Calculated properties

## low-density amorphous structure of InGaZnO₄ at 4.75 grams per cubic centimetre, O atom (bonded to 1 In and 2 Ga; 3.08 Å from the defect) at an O vacancy (charge 0; the missing O was bonded to 1 Ga and 2 Zn; nearest metals Ga at 1.5 Å, Zn at 1.7 Å, Zn at 2.8 Å, In at 3.1 Å and Ga at 3.6 Å)
HSE06 on r2SCAN geometries results
remark: such values missed their lab check; a learned potential made the glass; the sign means little, as η is near 1
¹⁷O C_Q: 3.82 MHz